Simulation summary

triclinic SbOF3 (P-1) by r2SCAN+rVV10 → F 2p orbital occupancy per atom 5.5, centroid of the occupied F 2p PDOS (E_VBM = 0) -2.56 eV